Computed values

| Formula | Space group | Theory | Calculated band gap [eV] |
|---|---|---|---|
| triclinic Rb2Sb2SSe3 | P1 | GGA-PBEsol | 1.34 |